At the RPBE level, F atom adsorbed on bare ZrN(100) (θ = 0.73 nm⁻²) (remark: the program warned about an electronic state) shows a shortest adsorbate–surface F–Zr distance of 1.99 Å.